Formula	Theory	Area-specific resistance (ASR) [fΩ m²]
Co Σ3(110) twist GB containing a monovacancy on the small-volume site	LDA (SIESTA, on a learned potential's structure, single-ζ)	0.4642
(10-12) GB in Ru interstitially doped with O at positions 1 and 3	r2SCAN (our DFT code, on a learned potential's structure, cutoff ev: 550, lead ang: 30)	0.9431